1. C12H21ClN2O (P-1): r²SCAN+rVV10 valence-band separation E_v1 − E_v2 0.00 eV
2. C12H30IN6NaO6 (R-3): r²SCAN+rVV10 ⟨q_Bader⟩(Na) 0.90 e, ⟨q_Bader⟩(C) 0.44 e, ⟨q_Bader⟩(O) -1.22 e, ⟨q_Bader⟩(N) -1.12 e, ⟨q_Bader⟩(H) 0.28 e, ⟨q_Bader⟩(I) -0.71 e
3. NaPdF3 (P21/m): DFT-r2SCAN mean Bader atomic volume of sodium 8.6 Å^3, mean Bader atomic volume of palladium 16.7 Å^3, mean Bader atomic volume of fluorine 14.5 Å^3
4. UY2Rb2Te6 (C2/m): r²SCAN+rVV10 valence-band separation E_v1 − E_v2 within the VBM spin channel 0.00 eV
5. MgCu2Rb3Br9 (P-3m1): DFT-HSE06 size of the largest magnetic moment inside any copper atomic sphere 0.45 Bohr magnetons, size of the largest magnetic moment inside any bromine atomic sphere 0.13 Bohr magnetons
6. HfVPd14 (P4/mmm): DFT-r2SCAN V spin moment magnitude (with SOC) 1.63 Bohr magnetons, total spin magnetization with SOC 1.78 μB per formula unit
7. SnZrS3 (P21/m): r²SCAN+rVV10 elastic tensor component C44 8.1 GPa, elastic tensor component C55 13.4 GPa, elastic tensor component C66 30.2 GPa, elastic tensor component C15 3.0 GPa, elastic tensor component C25 -0.7 GPa, elastic tensor component C35 1.0 GPa
8. Al5Mg3Sr4 (P63/mmc): DFT-r2SCAN plasma energy ħω_p 2.87 eV, rms Fermi velocity ⟨v_F²⟩^(1/2) 4.38 ×10⁵ m/s, λ × ρ_0 27.9 ×10⁻¹⁶ Ω m², minimum unscreened plasma frequency 2.16 eV, largest principal plasma frequency 3.16 eV, figure of merit ρλ along the optimal transport axis 23.5 ×10⁻¹⁶ Ω m²